According to DFT (PBEsol), O3 Pt1 Sr1 [P6<sub>3</sub>/mmc] (remark: doubtful: the cell is unstable against strain in DFT) has an elastic modulus C<sub>11</sub> of 151.6 GPa, an elastic modulus C<sub>12</sub> of 57.01 GPa, an elastic modulus C<sub>13</sub> of 45.26 GPa, an elastic modulus C<sub>33</sub> of 233.8 GPa and an elastic modulus C<sub>44</sub> of -32.82 GPa.
According to DFT (r2SCAN), Ta [Fm-3m] (remark: doubtful: the cell is unstable against strain in DFT) has an elastic modulus C<sub>11</sub> of 134.2 GPa, an elastic modulus C<sub>12</sub> of 232.2 GPa and an elastic modulus C<sub>44</sub> of 83.14 GPa.
At the DFT (r2SCAN) level, Al1 F6 In1 Pb1 [P312] (remark: doubtful: the cell is unstable against strain in DFT) shows an elastic modulus C<sub>11</sub> of 64.00 GPa, an elastic modulus C<sub>12</sub> of 74.25 GPa, an elastic modulus C<sub>13</sub> of 19.29 GPa, an elastic modulus C<sub>33</sub> of 19.41 GPa and an elastic modulus C<sub>44</sub> of 7.22 GPa.
At the PET-OMat-S (machine-learned potential) level, Fe1 Ga2 Hf2 [P4/mbm] shows an elastic modulus C<sub>11</sub> of -25.34 GPa, an elastic modulus C<sub>12</sub> of 248.8 GPa, an elastic modulus C<sub>13</sub> of 96.94 GPa, an elastic modulus C<sub>33</sub> of 196.7 GPa and an elastic modulus C<sub>44</sub> of 112.9 GPa.
At the PET-OMat-S (machine-learned potential) level, Ge4 Ni4 Ru1 Ti3 [P3m1] shows an elastic modulus C<sub>11</sub> of 103.0 GPa, an elastic modulus C<sub>12</sub> of 204.9 GPa, an elastic modulus C<sub>13</sub> of 113.8 GPa, an elastic modulus C<sub>33</sub> of 201.7 GPa and an elastic modulus C<sub>44</sub> of -14.95 GPa.
At the PET-MAD-S 1.6 (machine-learned potential) level, C1 Mg1 Sn3 [Pm-3m] shows an elastic modulus C<sub>11</sub> of 83.74 GPa, an elastic modulus C<sub>12</sub> of 60.36 GPa and an elastic modulus C<sub>44</sub> of -0.23 GPa.
According to MACE-MPA-0 (machine-learned potential), Al5 Fe1 V2 [P-4m2] (remark: not the ground state) has an elastic modulus C<sub>11</sub> of 140.3 GPa, an elastic modulus C<sub>12</sub> of 156.5 GPa, an elastic modulus C<sub>13</sub> of 102.4 GPa, an elastic modulus C<sub>33</sub> of 180.4 GPa and an elastic modulus C<sub>44</sub> of 81.36 GPa.
At the vdW-DF-cx level, In3 Pt1 [I4/mmm] (remark: doubtful: the cell is unstable against strain in DFT) shows an elastic modulus C<sub>11</sub> of 70.15 GPa, an elastic modulus C<sub>12</sub> of 88.50 GPa, an elastic modulus C<sub>13</sub> of 68.07 GPa, an elastic modulus C<sub>33</sub> of 107.8 GPa and an elastic modulus C<sub>44</sub> of -9.03 GPa.
According to PET-MAD-S 1.6 (machine-learned potential), Mg1 Se2 Sn1 [P-6m2] has an elastic modulus C<sub>11</sub> of 55.27 GPa, an elastic modulus C<sub>12</sub> of 57.95 GPa, an elastic modulus C<sub>13</sub> of 21.48 GPa, an elastic modulus C<sub>33</sub> of 99.85 GPa and an elastic modulus C<sub>44</sub> of 18.95 GPa.
According to PET-MAD-S 1.6 (machine-learned potential), Au1 Cu2 Hg1 [I-4m2] has an elastic modulus C<sub>11</sub> of 118.1 GPa, an elastic modulus C<sub>12</sub> of 132.6 GPa, an elastic modulus C<sub>13</sub> of 101.2 GPa, an elastic modulus C<sub>33</sub> of 144.1 GPa and an elastic modulus C<sub>44</sub> of 23.55 GPa.
At the DFT (PBEsol) level, Pt3PdCo4 [P4mm] shows an elastic modulus C<sub>11</sub> of 451.1 GPa, an elastic modulus C<sub>12</sub> of 112.3 GPa, an elastic modulus C<sub>13</sub> of 186.6 GPa, an elastic modulus C<sub>33</sub> of 333.7 GPa, an elastic modulus C<sub>44</sub> of 139.1 GPa and a VRH Poisson's ratio of 0.296.
At the DFT (PBEsol) level, Al6 Sr1 [P4/mmm] (remark: doubtful: the cell is unstable against strain in DFT) shows an elastic modulus C<sub>11</sub> of 101.8 GPa, an elastic modulus C<sub>12</sub> of 18.22 GPa, an elastic modulus C<sub>13</sub> of 32.21 GPa, an elastic modulus C<sub>33</sub> of 170.5 GPa and an elastic modulus C<sub>44</sub> of -93.62 GPa.
At the PET-OMat-S (machine-learned potential) level, B1 Pd3 Sc1 [Pm-3m] shows an elastic modulus C<sub>11</sub> of 238.9 GPa, an elastic modulus C<sub>12</sub> of 102.6 GPa and an elastic modulus C<sub>44</sub> of -7.78 GPa.
According to HISS+SOC, Lu2 O5 Sr2 [P4/mmm] (remark: doubtful: the cell is unstable against strain in DFT) has an elastic modulus C<sub>11</sub> of 159.7 GPa, an elastic modulus C<sub>12</sub> of 174.5 GPa, an elastic modulus C<sub>13</sub> of 62.58 GPa, an elastic modulus C<sub>33</sub> of 146.6 GPa and an elastic modulus C<sub>44</sub> of 34.35 GPa.
At the hybrid DFT (HSE06) level, Co2 Ge1 V1 [Fm-3m] (remark: doubtful: a label or description may not fit the structure that was computed) shows an elastic modulus C<sub>11</sub> of 217.5 GPa and an elastic modulus C<sub>12</sub> of 234.3 GPa.
At the PET-OMAD-S (machine-learned potential) level, Hg1 Pb3 S4 [P-43m] (remark: doubtful: the cell is unstable against strain in DFT) shows an elastic modulus C<sub>11</sub> of 39.97 GPa, an elastic modulus C<sub>12</sub> of 40.80 GPa and an elastic modulus C<sub>44</sub> of -12.52 GPa.
According to DFT (r2SCAN), K1 P6 [Pm-3m] has an elastic modulus C<sub>11</sub> of -10.44 GPa, an elastic modulus C<sub>12</sub> of 6.71 GPa and an elastic modulus C<sub>44</sub> of -4.03 GPa.
According to DFT (PBEsol), In1 K1 O2 [R-3m] (remark: doubtful: the cell is unstable against strain in DFT) has an elastic modulus C<sub>11</sub> of 140.7 GPa, an elastic modulus C<sub>12</sub> of 51.12 GPa, an elastic modulus C<sub>13</sub> of 31.58 GPa, an elastic modulus C<sub>33</sub> of 252.3 GPa and an elastic modulus C<sub>44</sub> of -38.49 GPa.
At the PET-OMat-S (machine-learned potential) level, TaIr [Pm-3m] (remark: doubtful: the cell is unstable against strain in DFT) shows an elastic modulus C<sub>11</sub> of 50.99 GPa, an elastic modulus C<sub>12</sub> of 345.9 GPa and an elastic modulus C<sub>44</sub> of 29.19 GPa.
At the PET-OMat-S (machine-learned potential) level, LaCoPb6 [P4/mmm] shows an elastic modulus C<sub>11</sub> of 65.57 GPa, an elastic modulus C<sub>12</sub> of 46.71 GPa, an elastic modulus C<sub>13</sub> of 25.77 GPa, an elastic modulus C<sub>33</sub> of 79.75 GPa and an elastic modulus C<sub>44</sub> of -1.92 GPa.
According to PET-OMat-S (machine-learned potential), Hg1 Zn5 [P-62m] has an elastic modulus C<sub>11</sub> of 52.49 GPa, an elastic modulus C<sub>12</sub> of 53.48 GPa, an elastic modulus C<sub>13</sub> of 49.31 GPa, an elastic modulus C<sub>33</sub> of 113.0 GPa and an elastic modulus C<sub>44</sub> of 0.72 GPa.
At the vdW-DF3-opt1 level, F3 In1 Nb1 [Pm-3m] (remark: doubtful: the cell is unstable against strain in DFT) shows an elastic modulus C<sub>11</sub> of 146.2 GPa, an elastic modulus C<sub>12</sub> of 68.19 GPa and an elastic modulus C<sub>44</sub> of -28.00 GPa.
According to PET-OMat-S (machine-learned potential), PdAgZnCd [F-43m] has an elastic modulus C<sub>11</sub> of 97.34 GPa, an elastic modulus C<sub>12</sub> of 99.22 GPa and an elastic modulus C<sub>44</sub> of 31.99 GPa.
At the MACE-MPA-0 (machine-learned potential) level, O3 Rh1 Sr1 [P6<sub>3</sub>/mmc] shows an elastic modulus C<sub>11</sub> of 152.9 GPa, an elastic modulus C<sub>12</sub> of 64.56 GPa, an elastic modulus C<sub>13</sub> of 53.06 GPa, an elastic modulus C<sub>33</sub> of 144.9 GPa and an elastic modulus C<sub>44</sub> of -15.20 GPa.
According to DFT (r2SCAN), Ga3AlBN5 [R3m] (remark: doubtful: the cell is unstable against strain in DFT) has an elastic modulus C<sub>11</sub> of 233.8 GPa, an elastic modulus C<sub>12</sub> of 282.5 GPa, an elastic modulus C<sub>13</sub> of 102.0 GPa, an elastic modulus C<sub>33</sub> of 510.6 GPa and an elastic modulus C<sub>44</sub> of 93.78 GPa.
According to DFT (PBEsol), RbBr3 [R-3m] has an elastic modulus C<sub>11</sub> of 8.26 GPa, an elastic modulus C<sub>12</sub> of 7.51 GPa, an elastic modulus C<sub>13</sub> of 7.03 GPa, an elastic modulus C<sub>33</sub> of 14.83 GPa and an elastic modulus C<sub>44</sub> of 0.09 GPa.
According to DFT (PBEsol), Co3 Ni5 [P4/mmm] has an elastic modulus C<sub>11</sub> of 448.4 GPa, an elastic modulus C<sub>12</sub> of 85.17 GPa, an elastic modulus C<sub>13</sub> of 178.1 GPa, an elastic modulus C<sub>33</sub> of 342.7 GPa, an elastic modulus C<sub>44</sub> of 162.4 GPa and a VRH Poisson's ratio of 0.280.
At the MACE-MPA-0 (machine-learned potential) level, Cs2MnF2I4 [I4/mmm] shows an elastic modulus C<sub>11</sub> of 6.38 GPa, an elastic modulus C<sub>12</sub> of 14.19 GPa, an elastic modulus C<sub>13</sub> of 2.60 GPa, an elastic modulus C<sub>33</sub> of 16.03 GPa and an elastic modulus C<sub>44</sub> of -25.97 GPa.
According to PET-OMAD-S (machine-learned potential), Al1 Pb1 Ti6 [P-6m2] has an elastic modulus C<sub>11</sub> of 87.97 GPa, an elastic modulus C<sub>12</sub> of 163.9 GPa, an elastic modulus C<sub>13</sub> of 58.95 GPa, an elastic modulus C<sub>33</sub> of 193.7 GPa and an elastic modulus C<sub>44</sub> of 33.38 GPa.
At the MACE-MPA-0 (machine-learned potential) level, In1 Pd2 Ta1 [P4/mmm] (with the lattice vectors of ZrPd<sub>2</sub>In) shows an elastic modulus C<sub>11</sub> of 88.89 GPa, an elastic modulus C<sub>12</sub> of 109.7 GPa, an elastic modulus C<sub>13</sub> of 58.71 GPa, an elastic modulus C<sub>33</sub> of 78.13 GPa and an elastic modulus C<sub>44</sub> of 34.88 GPa.
At the DFT (PBEsol) level, N2 P1 Y2 [I4/mmm] (remark: doubtful: the cell is unstable against strain in DFT) shows an elastic modulus C<sub>11</sub> of 137.1 GPa, an elastic modulus C<sub>12</sub> of 35.05 GPa, an elastic modulus C<sub>13</sub> of 34.39 GPa, an elastic modulus C<sub>33</sub> of 169.1 GPa and an elastic modulus C<sub>44</sub> of 31.71 GPa.
At the hybrid DFT (HSE06) level, Bi1 Fe1 Nb1 O6 Sr1 [R3] (remark: doubtful: the cell is unstable against strain in DFT) shows an elastic modulus C<sub>11</sub> of 160.5 GPa, an elastic modulus C<sub>12</sub> of 134.9 GPa, an elastic modulus C<sub>13</sub> of 42.88 GPa, an elastic modulus C<sub>33</sub> of 128.0 GPa and an elastic modulus C<sub>44</sub> of 4.55 GPa.